* BiCa<sub>4</sub>ITe<sub>2</sub> (I4/mmm, no. 139), substitutional Sn on the Bi site, 1 of 4 replaced: PBEsol (remark: doubtful) total magnetization of the cell 0.250 Bohr magnetons, largest local magnetic moment (spin contribution) 0.078 Bohr magnetons
* KLa<sub>2</sub>O<sub>6</sub>Ta (R3, no. 146), substitutional Ti on the Ta site, 1 of 4 replaced: r²SCAN+D3(BJ)-ATM total magnetization of the cell 1 Bohr magnetons, largest local magnetic moment (spin contribution) 0.288 Bohr magnetons
* rutile GeO2 (P42/mnm), Ir substituting for Ge, 1 in 16: LDA total magnetization of the cell 0.999 Bohr magnetons, largest local magnetic moment (spin contribution) 0.582 Bohr magnetons
* K2UF6 (P-62m), Ca substituting for K, 25% Ca: AM05+U total magnetization of the cell 5 Bohr magnetons, largest local magnetic moment (spin contribution) 2.502 Bohr magnetons
* Pb<sub>3</sub>S<sub>4</sub>Sn (Amm2, no. 38), neutral antisite Sn on the S sublattice (next to 3 Pb and 2 Sn), 24 atoms/cell: LDA total magnetization of the cell 0.015 Bohr magnetons, largest local magnetic moment (spin contribution) 0.003 Bohr magnetons
* Ca<sub>3</sub>LiO<sub>6</sub>Sb (R-3c, no. 167), substitutional Na on the Ca site, 1 of 12 replaced: PBEsol+D3 total magnetization of the cell 0.970 Bohr magnetons, largest local magnetic moment (spin contribution) 0.074 Bohr magnetons
* vanadyl molybdate (VMoO<sub>5</sub>) (P4/n, no. 85), substitutional Zr on the Mo site, 1 of 4 replaced: HSE06 total magnetization of the cell 2 Bohr magnetons, largest local magnetic moment (spin contribution) 0.613 Bohr magnetons
* Ag<sub>5</sub>F<sub>8</sub>In (I-4, no. 82), neutral O interstitial, 28 atoms/cell: WC total magnetization of the cell 2.062 Bohr magnetons, largest local magnetic moment (spin contribution) 0.760 Bohr magnetons
* Cd<sub>2</sub>O<sub>6</sub>SbY (R3, no. 146), neutral Sb-site vacancy, 40 atoms/cell: PBEsol total magnetization of the cell 5 Bohr magnetons, largest local magnetic moment (spin contribution) 0.605 Bohr magnetons
* zinc-blende ZnS (F-43m, no. 216), substitutional Ag on the Zn site, 1 of 27 replaced: r²SCAN+D3(BJ)-ATM (remark: doubtful) total magnetization of the cell 0.250 Bohr magnetons, largest local magnetic moment (spin contribution) 0.045 Bohr magnetons
* beta-cristobalite silica (I-42d, no. 122), substitutional Fe on the Si site, 1 of 8 replaced: r²SCAN+rVV10 total magnetization of the cell 4 Bohr magnetons, largest local magnetic moment (spin contribution) 3.084 Bohr magnetons
* CdMg<sub>2</sub>Se<sub>3</sub> (Cc, no. 9), substitutional As on the Se site (site 3 of 3), 5.56% As-doped: PBEsol total magnetization of the cell 1 Bohr magnetons, largest local magnetic moment (spin contribution) 0.333 Bohr magnetons
* Cu<sub>2</sub>S<sub>3</sub>Si (Cm, no. 8), substitutional Cl on the S site (next to 3 Cu and 1 Si), 1 of 18 replaced: r2SCAN total magnetization of the cell 1 Bohr magnetons, largest local magnetic moment (spin contribution) 0.205 Bohr magnetons
* AlAsIn<sub>7</sub>P<sub>7</sub> (Pm, no. 6), neutral P-site vacancy (site 3 of 7), 32 atoms/cell: HSE06 (remark: doubtful) total magnetization of the cell 0.000 Bohr magnetons, largest local magnetic moment (spin contribution) 0.000 Bohr magnetons
* Ba2TiSnO6 (Fm-3m), P substituting for O, 1 in 24: r²SCAN+D3(BJ) total magnetization of the cell 1 Bohr magnetons, largest local magnetic moment (spin contribution) 0.427 Bohr magnetons
* Bi<sub>2</sub>Ge<sub>3</sub>O<sub>9</sub> (P6<sub>3</sub>/m, no. 176), substitutional Ga on the Ge site, 1 of 6 replaced: WC (remark: doubtful) total magnetization of the cell 0.377 Bohr magnetons, largest local magnetic moment (spin contribution) 0.026 Bohr magnetons
* B<sub>2</sub>Ga<sub>2</sub>O<sub>7</sub>Sr (Cmcm, no. 63), neutral Ga self-interstitial, 48 atoms/cell: MS1 total magnetization of the cell 1 Bohr magnetons, largest local magnetic moment (spin contribution) 0.255 Bohr magnetons
* Cd<sub>4</sub>SeTe<sub>3</sub> (Pc, no. 7), substitutional Bi on the Te site (site 2 of 3), 1 of 12 replaced: r2SCAN (remark: doubtful) total magnetization of the cell 1 Bohr magnetons, largest local magnetic moment (spin contribution) 0.299 Bohr magnetons
* Cd<sub>4</sub>Se<sub>7</sub>TeZn<sub>4</sub> (P3m1, no. 156), substitutional Sb on the Se site (site 7 of 7), 14.3% Sb-doped: PBEsol (remark: doubtful) total magnetization of the cell 0.099 Bohr magnetons, largest local magnetic moment (spin contribution) 0.035 Bohr magnetons
* H<sub>6</sub>CdI<sub>2</sub>C<sub>2</sub>N<sub>2</sub>O<sub>2</sub> (P-1, no. 2), substitutional P on the C site, 1 of 4 replaced: rSCAN total magnetization of the cell 1 Bohr magnetons, largest local magnetic moment (spin contribution) 0.241 Bohr magnetons
* BaK<sub>2</sub>MnO<sub>8</sub>V<sub>2</sub> (P-3m1, no. 164), neutral O-site vacancy (2-fold site), 28 atoms/cell: PBEsol total magnetization of the cell 10 Bohr magnetons, largest local magnetic moment (spin contribution) 4.122 Bohr magnetons
* CoMg (Fd-3m, no. 227), substitutional Mn on the Co site (site 1 of 2), 1 of 12 replaced: HISS (remark: doubtful) total magnetization of the cell 25.08 Bohr magnetons
* Ag<sub>2</sub>AsO<sub>6</sub>V (P-1, no. 2), substitutional Cd on the Ag site (3-fold site), 1 of 8 replaced: LDA total magnetization of the cell 1 Bohr magnetons, largest local magnetic moment (spin contribution) 0.262 Bohr magnetons
* K2GeF6 (P-3m1), neutral F vacancy, 27-atom cell: vdW-DF-cx total magnetization of the cell 1 Bohr magnetons